Simulation summary

| compound | system | functional | remark | quadrupole coupling C_Q of ⁶⁷Zn [MHz] |
|---|---|---|---|---|
| a-InGaZnO<sub>4</sub> | Zn atom (bonded to 4 O at 1.89 to 2.14 Å), quenched structure 6, no defects | r2SCAN with semicore states | such values missed their lab check; a learned potential made the glass | 20.9 |